According to transition-state theory on ωB97M-V//r2SCAN+rVV10, the reaction O-H* + Ru(EtCp)2 → O-Ru(EtCp)* + EtCpH (Ru(EtCp)2 = bis(ethylcyclopentadienyl)ruthenium) at a full inhibitor layer of hexamethyldisilazane (bound by SiMe3(NHSiMe3) + H* → SiC3H9* + SiC3H11N; 0.7 per nm²) on methylated amorphous SiO2 (a model of SiOCH), with 2.8 Si-CH3 and 1.4 OH per nm² (1.45 nm² cell, gas at 10 Pa) (remark: not checked against measurements; one patch of a glass that a learned potential made; the slab may have a lower form; with estimated vibrations) has an Arrhenius parameter Ea for the rate constant from the adsorbed state at 250 °C of 2.64 eV, a log10 of the forward rate constant from the adsorbed state (s⁻¹) at 250 °C of -12.3, a log10(k_−1/s⁻¹) for the reverse step at 250 °C of 6.4, an Ea for desorption of the gaseous product (Arrhenius, 250 °C) of 1.37 eV, a common logarithm of k_des in s⁻¹ for the volatile product at 250 °C of 6.1 and a log10 of the reaction probability per impingement at T = 250 °C of -24.1.
At the CCSD(T)//ωB97X-D3(BJ) level, gaseous WH4 (name: tungsten tetrahydride) (remark: not checked against measurements) shows a vertical ionization energy of 8.89 eV, a first adiabatic ionization energy of 8.90 eV, an electron affinity at the fixed neutral geometry of 0.59 eV, an adiabatic electron affinity (AEA) of 1.02 eV and an anion vertical detachment energy of 1.41 eV.
At the LAK on r2SCAN geometries level, a Ga atom (bonded to 5 O at 1.87 to 2.00 Å) in a-Ga-Zn-O (cation ratio Ga:Zn = 1:1) (defect-free, quenched sample 2) (remark: such values missed their lab check; a learned potential made the glass) shows a ⁷¹Ga NMR quadrupolar coupling parameter C_Q of 18.7 MHz.
According to rev-vdW-DF2, MoO₂Br₂ on Si-terminated tetragonal MoSi₂(112) (remark: this method missed its lab check on binding energies; some starts fell apart, so it may be short-lived) has a ΔG of adsorption at 200 °C and a pressure of 10 Pa, harmonic adsorbate model of -1.61 eV, a ΔG of adsorption at 300 °C and a pressure of 10 Pa, harmonic adsorbate model of -1.32 eV and a ΔG of adsorption at 400 °C and a pressure of 10 Pa, harmonic adsorbate model of -1.04 eV.
According to LAK on r2SCAN geometries, an O atom (bonded to 2 In, 1 Ga and 1 Zn; 2.94 Å from the defect) at an O vacancy holding one H (charge +1; as H on metal; the missing O was bonded to 1 In and 2 Ga; nearest metals Ga at 1.9 Å, Ga at 2.1 Å, In at 2.3 Å, Zn at 2.8 Å and Zn at 3.1 Å) in InGaZnO₄ in the amorphous phase (remark: such values missed their lab check; a learned potential made the glass; includes a lasting rearrangement of the glass) has a C_Q(¹⁷O) of -1.78 MHz.
According to harmonic transition-state theory on optB88-vdW//rev-vdW-DF2, the elementary step SiF₃N(CH₃)₂* → SiF₂N(CH₃)₂* + F* at the Ni/Si-terminated (111) surface of NiSi (remark: the same calculation in rev-vdW-DF2 missed its lab check on barriers; the saddle is mainly another motion than the bond's breaking) has a base-10 logarithm of the forward reaction rate constant in s⁻¹ at 200 °C of 6.5, a base-10 logarithm of the forward reaction rate constant in s⁻¹ at 300 °C of 7.4, a base-10 logarithm of the forward reaction rate constant in s⁻¹ at 400 °C of 8.1, a log10 of the reverse rate constant in s⁻¹ at 300 °C, per site at unit coverages of -3.2 and a base-10 logarithm of the reactive sticking coefficient at 300 °C of -4.9.
At the scalar-relativistic CCSD(T) level, an isolated P⁰–Rb⁰ atom pair (lowest electronic state found, head-on collision, by centre-of-mass energy) (remark: not checked against measurements) shows a r_min at 1000 eV of 0.521 Å and a r_min at 3000 eV of 0.343 Å.
According to ωB97M-V//PBE0-D3(BJ), the gas-phase reaction AsH2(OSiMe3) → AsH2 + OSiMe3 (remark: not checked against measurements) has a BDE_298 of 331.0 kJ/mol, a Gibbs free energy change of the reaction at 298 K and 1 bar of 283 kJ/mol, a Gibbs free energy change of the reaction at 500 K and 1 bar of 248 kJ/mol and a Gibbs free energy change of the reaction at 700 K and 1 bar of 214 kJ/mol.